First-principles data

gas-phase formation of CH3N(CH3)SiH2SiCl3 and H2 from SiH3N(CH3)2 and SiHCl3 by silylation; ωB97X-D3(BJ); Si–H bond distance (reacting bond, first reactant) 1.49 Å; Mayer bond order of the first reactant's reacting silicon–hydrogen bond 0.95; net charge on the Si atom in reactant 1 by Hirshfeld partitioning 0.34 e; R_H–Si (reacting bond in reactant 2) 1.47 Å; MBO of the reacting H–Si bond in reactant 2 0.94
aqueous cleavage of the Si-H bond of Si(SiH3)(CH3)(OH)-H (a cluster model of silicon with carbon) by F⁻, 3 additional explicit H₂O, etchant at 1 mol L⁻¹, associative reaction path; r2SCAN-D4/SMD//B3LYP-D4 (remark: this method missed its lab check; in ωB97M-V/SMD it lies below a neighboring minimum, so is no barrier from that side); G(TS1) − G(separated reactants) for Si–F formation at 25 °C 46.5 kJ mol⁻¹; ΔG‡ for H transfer via TS3 measured from the separated reactants at 25 °C 48.5 kJ mol⁻¹